Computed values

alpha-cristobalite SiO2 (101) surface carrying 4.9 × 10¹⁴ single silanols/cm², band of the bend of OH bonded to Si (mixed with the Si-O stretch of OH bonded to Si; motion of the slab's own bonds; the 3rd highest in wavenumber of 3 such; 2 modes per cell) at the reacting site before the step Hf-O-H* + ZrCl4 → Hf-O-ZrCl3* + HCl (earlier: HfCl4 binds at O-H and loses Cl as HCl, then H2O replaces the grafted group's Cl with OH, releasing HCl (three times)), 1.6 nm² surface cell | GGA-PBEsol (remark: such values missed their lab check in r2SCAN+rVV10) | ω_harm (intensity-weighted mean) 876 cm⁻¹